{"compound": "ZrMoWO8", "space_group": "No. 8", "method": "DFT-PBEsol", "remark": "doubtful: the cell and its end members may not have kept one structure", "energy of mixing from ZrMo2O8 and ZrW2O8 in the C2/m structure [meV/atom]": 2.084}